amorphous SiO2 with 4.1 Si-CH3 per nm², F atom (bonded to Si of the surface) of reacted BF3 (split into CH3BF2 (with CH3 from the slab, with no bond to the surface) and F (on Si)), coverage 0.69 per nm² | r2SCAN ΔSCF on r2SCAN+rVV10 geometries (remark: its lab check passed, but had no case like this; one small patch, and a learned potential made the glass; other products may be lower) | F 1s binding energy (referenced to the vacuum level of the adsorbate-free surface, calibrated to one measured line): 691.69 eV
acid attack by aqueous H3O⁺ on the silicon nitride model cluster Si(NH2)F2-N(SiH3)2 with hydrolysis of its Si–N bond, associative pathway, 3 additional explicit waters, etchant concentration 1 mol/L | r2SCAN-D4/SMD//B3LYP-D4 (remark: this method missed its lab check; the change with temperature is unreliable; ωB97M-V's Si-N barriers are far below those from measured etch rates) | log10(k_Eyring/s⁻¹) per bond at 80 °C with 1 mol/L etchant: 5.8 | log10(k_Eyring/s⁻¹) per bond at 160 °C with 1 mol/L etchant: 5.3
a-In–Ga–Zn–O with cation ratio In:Ga:Zn = 2:1:1, O atom (bonded to 4 In; 2.90 Å from the defect) at an O vacancy (charge 0; the missing O was bonded to 2 In and 1 Ga; nearest metals In at 1.6 Å, In at 1.8 Å, In at 2.7 Å, Ga at 2.8 Å and Ga at 3.4 Å) | HSE06 on r2SCAN geometries (remark: such values missed their lab check; a learned potential made the glass) | ¹⁷O quadrupole coupling C_Q (eQV_zz/h): 4.02 MHz
bare TiO2 rutile (110) surface, Si atom (in C3H9Si; bonded to 3 C, and to O of the surface) of the adsorbed product of the step SiMe3(NMe2) → SiMe3* + NMe2*, adsorbed at an areal density of 0.87/nm² | r2SCAN on r2SCAN+rVV10 geometries (remark: the product may have lower forms) | Bader charge on Si in the ground state: 2.89 e | Q_Bader of Si (final state, incl. core-hole charge): 2.24 e | adsorbate Bader electron gain in the core-hole state (overstates charge transfer): 0.26
hydroxylated α-Al2O3(0001) surface with 15.3 bridging OH groups per nm², N atom (in C9H17N2Zr; bonded to 2 C and Zr; one of 2 alike) of the adsorbed product of the step O-H* + ZrCp(NMe2)3 → O-Zr(C5H5)(NMe2)2* + HNMe2, adsorbed at an areal density of 0.73/nm² | r2SCAN ΔSCF on r2SCAN+rVV10 geometries (remark: not checked against measurements; the product may have lower forms) | XPS chemical shift of N 1s relative to nitrogen bonded to 2 C and Zr in gaseous cyclopentadienyl tris(dimethylamino)zirconium: -1.72 eV | initial-state part of the N 1s shift (relative to N bonded to 2 C and Zr in gaseous ZrCp(NMe2)3): -1.10 eV | final-state (screening) part of the N 1s shift (relative to N bonded to 2 C and Zr in gaseous ZrCp(NMe2)3): -0.62 eV
Ir growth on Ir(111) by thermal ALD, half-cycle A: Ir(acac)(CO)2, half-cycle B: O2, doses: 10 Pa for 2 s then 100 Pa for 10 s, with 5 s purges, acac: acetylacetonate | a mean-field microkinetic model on r2SCAN+rVV10//rev-vdW-DF2 (worse than guessing on published processes) (remark: this model missed its lab check; the model has no sink for the precursor's carbon, so any that stays limits growth; self-limited growth, with solid C favoured) | net Ir atom uptake per ALD cycle at 200 °C: 2.7 atoms/nm²
gas-phase reaction InH3(NH2Me) → InH3 + MeNH2 | CCSD(T)//PBE0-D3(BJ) | ΔH_diss(298 K) of the bond: 84.6 kJ/mol
tetragonal polymorph of ZrO2 (P42/nmc), on a (111) polar-phase template at -1% epitaxial strain, each phase in its own minimum-energy orientation | r2SCAN (remark: the same calculation in r2SCAN+rVV10 missed its lab check) | relative energy with respect to the ferroelectric Pca2_1 film: 26.2 meV per formula unit
the gas-phase addition MoO2Cl2 + N2H4 → MoO(NH2NH)(OH)Cl2 | ωB97X-D3(BJ) | Hirshfeld charge on Mo in the product: 0.82 e
the (-101) twin boundary in β-Ga2O3 | HSE06 (remark: not checked against measurements) | σGB (grain boundary energy): 1.138 J/m^2
bare monoclinic HfO2(-111), ligand transfer O* + Hacac → O-H* + acac*, which hands acac to a top Hf atom (originally bonded to 6 O), 1.31 nm² cell | r2SCAN+rVV10 | zero-point correction to the adsorption energy before reaction: 0.01 eV | zero-point energy correction to the reaction energy, from separated reactants to product: 0.00 eV
antipolar Pbca Hf0.5Zr0.5O2 with a cation-site Sn fraction of 6.25% and an uncompensated O-site vacancy fraction of 3.12%, stress-free, Hf15Zr15Sn2O62 SQS supercell, one configuration | r2SCAN+rVV10 | V per cation: 33.33 Å³